bare TiN(100), reaction Ru(chd)(CO)3 → Ru(chd)(CO)2* + CO* (Ru(chd)(CO)3 = tricarbonyl(1,3-cyclohexadiene)ruthenium) at a full inhibitor layer of trimethoxy(propyl)silane (bound by Si(nPr)(OMe)3 → SiC5H13O2* + CH3O*; 1.7 per nm²), less one molecule per cell,, 1.78 nm² cell
functional: r²SCAN+rVV10
q_Bader of the reacting Ti atom at the transition state: 1.85 e
q_Bader of the reacting Ru atom at the transition state: 0.66 e
q_Bader of the reacting C atom at the transition state: 0.98 e

clean C54-TiSi2(001), reaction C6H6N* + H2O → aniline + OH* at a full inhibitor layer of aniline (bound by aniline → C6H6N* + H*; 4.5 per nm²), 1.57 nm² cell
functional: r²SCAN+rVV10
remark: the saddle may be that of another motion; the slab has a lower form
q_Bader of the reacting Ti atom at the transition state: 1.44 e
q_Bader of the reacting N atom at the transition state: -1.31 e
q_Bader of the reacting O atom at the transition state: -1.24 e
q_Bader of the reacting H atom at the transition state: 0.61 e

bare Ru(0001), reaction TiBr4 → TiBr3* + Br* at a full inhibitor layer of (dimethylamino)trimethylsilane (bound by SiMe3(NMe2) → SiC5H14N* + ½ H2; 1.9 per nm²), 1.57 nm² cell
functional: r²SCAN+rVV10
remark: the inhibitors move aside, over an unknown barrier
q_Bader of the reacting Ti atom at the transition state: 1.59 e
q_Bader of the reacting Br atom at the transition state: -0.44 e